r2SCAN+D3(BJ)-ATM run on SrRh2B2 (Fddd), (010) surface, 9.3 Å film finished: average DOS within approximately ±0.2 eV of the Fermi level = 0.419 states/eV per atom
MS-PBEl run on PtPdV6Si3Ge (Pm) finished: average DOS within approximately ±0.4 eV of the Fermi level = 0.654 states/eV per atom
mBEEF run on CaRhN (P4_2/mmc), point defect Ir_{Rh}, 1/8 substitution finished: average DOS within approximately ±0.4 eV of the Fermi level = 0.378 states/eV per atom
OFR2 run on ScZrZn2 (Fm-3m), (110) slab, thickness t = 7.0 Å finished: work function Φ = 3.98 eV
PET-OMat-S (machine-learned potential) run on Ti2TaNbC4 (Pmmm), neutral point defect V_{C} (next to 2 Nb, 2 Ta and 2 Ti), 32-atom supercell, referenced to the pure elements finished: defect formation enthalpy ΔHf = 0.56 eV
HSE06+D3 run on Bi2S2Se (R-3m), sheet, 1 layer finished: theoretical smallest direct gap = 2.172 eV
r²SCAN run on CdSbSe2I (C2/m), neutral point defect Cd_{Sb}, cell size N_atoms = 30 finished: average outward displacement of the defect's nearest neighbors = 0.004 Å, greatest distance moved by any host atom = 0.295 Å
MS-PBEl run on Pt2Cu5Ge (Pbam), Pd substituting for Pt, 1 in 8 finished: average DOS within approximately ±0.4 eV of the Fermi level = 0.324 states/eV per atom